Simulation summary

At the DFT-r2SCAN level, MoSSe [P-6m2] shows a calculated minimum vertical band gap of 0.971 eV.